[r²SCAN] CaBe2N2 [I4/mcm, No. 140], at 300 K: ω at 50% κph accumulation = 226 cm-1, ω at 90% κph accumulation = 583 cm-1
[r²SCAN] P2Se2O9 [Cc, No. 9] (remark: signs depend on the cell's orientation): 51 component of the linear electro-optic tensor r = -8.77 pm/V, 11 component of the linear electro-optic tensor r = -6.29 pm/V, 33 component of the linear electro-optic tensor r = 4.77 pm/V, 31 component of the linear electro-optic tensor r = -3.95 pm/V, 13 component of the linear electro-optic tensor r = 3.75 pm/V, 62 component of the linear electro-optic tensor r = -3.15 pm/V